Compound  Symmetry  System  Functional  Remark  Result
diamond cubic Si  Fd-3m, #227  substitutional Er (Er_Si), net charge +1, off-centre Er in the optimised geometry  r2SCAN  rough, as its electronic state depends on the k-points  distance from Er to Si (the 2 nearest Si among the neighbors of Er and of its starting site) 2.66 Å; distance from Er to Si (the 3rd to 4th nearest Si among the neighbors of Er and of its starting site) 2.82 Å
4H-SiC  -  Er on C's site, 4H polytype, quasi-cubic (k) C site, charge +2, 1 unpaired electron, Er relaxed off the site  PBEsol  from a small supercell, whose images affect the defect strongly  distance from Er to Si (the nearest Si among the neighbors of Er and of its starting site) 2.35 Å; stretching force constant between Er and Si (the nearest Si among the neighbors of Er and of its starting site) 15.4 eV/Å²; distance from Er to Si (the 2nd nearest Si among the neighbors of Er and of its starting site) 2.36 Å; stretching force constant between Er and Si (the 2nd nearest Si among the neighbors of Er and of its starting site) 17.7 eV/Å²; distance from Er to C (the 2 nearest C among the neighbors of Er and of its starting site) 2.44 Å; stretching force constant between Er and C (the 2 nearest C among the neighbors of Er and of its starting site) 5.0 eV/Å²